Calculated properties

* cubic Sc2O3, germanium diffusing interstitially, path: the lowest for long-range travel, charge +4: r²SCAN (remark: not checked against measurements) lowest principal value of the saddle's elastic dipole less the ground state's orientation average (positive if it expands the crystal) -6.4 eV, middle principal value of the saddle's elastic dipole less the ground state's orientation average (positive if it expands the crystal) 6.9 eV, highest principal value of the saddle's elastic dipole less the ground state's orientation average (positive if it expands the crystal) 19.5 eV